Simulation summary

Al4Ga2Se3S3, nanosheet by r2SCAN (remark: doubtful) -> harmonic mean of the directional hole effective masses 2.801 mₑ
Hf2Zr3S10 in C2/m, sheet, 1 layer by vdW-DF-cx (remark: doubtful: differences from other cells or methods may come from unequal k-meshes, smearings or other settings) -> harmonic mean of the directional hole effective masses 0.249 mₑ
orthorhombic barium strontium hafnium oxide (BaSrHf2O6) in Cmmm, No. 65 by r2SCAN -> harmonic mean of the directional hole effective masses 1.556 mₑ, VRH shear modulus G 103.8 GPa, Young's modulus (Voigt–Reuss–Hill average) 257.4 GPa, largest normal-mode wavenumber at the simulation cell's Brillouin-zone center 801.4 cm^-1, Poisson's ratio from the Hill-averaged bulk and shear moduli 0.240, longitudinal sound velocity vl (polycrystalline) 6.191 km s⁻¹
monoclinic tin platinum sulfide (SnPtS4) in C2/m, No. 12, nanosheet, layer number N = 1 by LDA -> harmonic mean of the directional hole effective masses 0.475 mₑ
1T-HfSe2 in P-3m1, sheet, 2 layers by rev-vdW-DF2 -> harmonic mean of the directional hole effective masses 0.176 mₑ
monoclinic In4Se3S in Pm, No. 6, nanosheet, layer number N = 1 by PBE+D3(BJ) -> harmonic mean of the directional hole effective masses 3.566 mₑ
SnPtS2Se2, nanosheet by r2SCAN -> harmonic mean of the directional hole effective masses 0.388 mₑ
rock-salt MgSe in Fm-3m, No. 225 by r2SCAN -> harmonic mean of the directional hole effective masses 0.401 mₑ, VRH shear modulus G 47.03 GPa, Young's modulus (Voigt–Reuss–Hill average) 114.4 GPa, C11 126.2 GPa, C12 37.66 GPa, C44 48.94 GPa
Y2Sc4InGaN8 in Fmm2 by PBE -> harmonic mean of the directional hole effective masses 0.385 mₑ
rhombohedral Al5P2As3 in R3m, No. 160 by r2SCAN -> harmonic mean of the directional hole effective masses 0.342 mₑ
cubic Ga3BAs4 in P-43m, No. 215 by LDA -> harmonic mean of the directional hole effective masses 0.163 mₑ, ΔH_mix relative to BAs (F-43m) and GaAs (F-43m) 112.9 meV per atom
monoclinic molybdenum tungsten telluride (MoWTe4) in C2/m, No. 12 by LDA -> harmonic mean of the directional hole effective masses 1.314 mₑ